First-principles data

formula	symmetry	functional	remark	formation energy per atom [eV/atom]	experiment
tetragonal RhNi2Mg3	P4/mmm	GGA-PBEsol	-	-0.21	-
monoclinic Sr2ZnCd3Al2Si2	C2	PET-OMAD-S (machine-learned potential)	-	-0.28	-
Cd5S2Te3	I-4m2	GGA-PBEsol	-	-0.46	-
tetragonal ZnRh2NiC	P4/mmm	r²SCAN	-	-0.14	-
orthorhombic Hf2Ti2CN3	Cmmm	MACE-MPA-0 (machine-learned potential)	-	-1.60	-
monoclinic MoVS4	P2/m	vdW-DF-C09	-	-1.06	-
ZrAuLi	I4mm	GGA-PBEsol	-	-0.28	-
tetragonal AgGa2Ge	P4/mmm	WC	-	0.10	-
rhombohedral Pb3Sc4O9	R-3	DFT-LDA	doubtful: it includes the strain energy of another functional's geometry	-2.84	-
tetragonal Na2CdSnS4	I-4	DFT-LDA	-	-0.85	-
Mg2Pb3S5	R-3m	GGA-PBEsol	-	-0.88	-
P2S3	P-1	r2SCAN+D3(BJ)	-	-0.24	P2S3 (phase not stated): formation enthalpy -19.2 kcal/mol (298 K)
rhombohedral SbInF6	R-3	WC	-	-2.36	-
monoclinic Pt5Sn	C2/m	HSE	-	-0.32	-
monoclinic Ti5Te	C2/m	r²SCAN	-	-0.25	-
tetragonal Cd4SeTe3	P-4m2	GGA-PBEsol	-	-0.42	-